When an In atom (neighbours O at 2.15, 2.20, 2.27, 2.28, 2.32 and 2.42 Å; nearest metal Zn at 3.16 Å; 2.58 Å from the defect) at an O vacancy (charge +1; the missing O was bonded to 3 In and 1 Zn; nearest metals In at 2.1 Å, Zn at 2.2 Å, In at 2.6 Å, In at 3.1 Å and In at 3.3 Å) in a-InGaZnO4 cooled at a rate of 3 × 10¹² K/s is calculated with HSE06 on r²SCAN geometries (remark: not checked against measurements; a learned potential made the glass; it may ionize in a larger cell; this method's Ga and In couplings were 30 to 70% too small in two measured radicals; the isotropic part lacks core polarization; this form is never the stable one in HSE06), the isotropic part of the ¹¹⁵In hyperfine tensor is 587 MHz, the ¹¹⁵In A-tensor principal value (smallest by absolute value) is 579 MHz, the ¹¹⁵In A-tensor principal value (middle by absolute value) is 580 MHz and the principal ¹¹⁵In hyperfine coupling constant of greatest magnitude is 603 MHz.